SiO$_2$(101) (α-cristobalite, 4.9 OCH$_3$ nm⁻²), O atom (in HO2; bonded to O, and to C of the surface) of reacted O2 (turned into HO2 (with H from the slab, on C)), adsorption density 0.61 nm⁻² by r2SCAN ΔSCF on r2SCAN+rVV10 geometries (remark: its lab check passed, but had no case like this; other products may be lower) → initial-state part of the O 1s shift (relative to the substrate's own line) 1.77 eV
monoclinic HfO2 (space group P21/c), Al on Hf's site next to interstitial Cu, charge +2, atom: O with 1 Cu at 1.81 Å, 1 Al at 2.19 Å and 2 Hf at 2.26 to 2.28 Å, 1.8 Å from the defect by r2SCAN ΔSCF (remark: such values missed their lab check) → initial-state part of the O 1s shift (relative to the same site in the perfect crystal) 1.67 eV
Si(001)–SiO$_2$ interface, O atom (bonded to 2 Si at 1.63 Å with an angle of 144°; 3.1 Å from the defect's centre; 1.0 Å into the Si from the interface) at a Si dangling bond (backed by three Si, a model of the Pb1 centre) with B in place of the Si (charge -1; spin moment 1 μB; 1.0 Å into the Si from the interface) in a stack by PBEsol ΔSCF on HSE06 geometries (remark: atoms' shifts narrowly missed their lab check; one small model of the interface) → initial-state part of the O 1s shift (relative to the same atom without the defect) -0.65 eV, final-state (screening) part of the O 1s shift (relative to the same atom without the defect) -0.06 eV
hydroxylated hexagonal La$_2$O$_3$(0001) (10.0 OH/nm²), O atom (in CHO2; bonded to C, and to La of the surface; accepting 3 H bonds from O) of reacted HCOOH (split into CHO2 (on La) and H (on O)), adsorption density 0.83 nm⁻² by r2SCAN ΔSCF on r2SCAN+rVV10 geometries (remark: not checked against measurements; one of several forms of this termination; the surface is metastable, as it has a lower form; other products may be lower) → initial-state part of the O 1s shift (relative to O bonded to C in gaseous HCOOH) -1.73 eV